According to r²SCAN, PrRe4B4(130) (space group P42/n) has a WF of 4.31 eV.
According to r²SCAN, TaMo2Si6(001) (space group I4/mmm) has a WF of 4.55 eV.
According to r²SCAN, InNbO2F(001) (space group P4/mmm) has a WF of 3.96 eV.
At the r²SCAN level, the (101) surface of K2Ag (space group I4/mcm) shows a WF of 2.15 eV.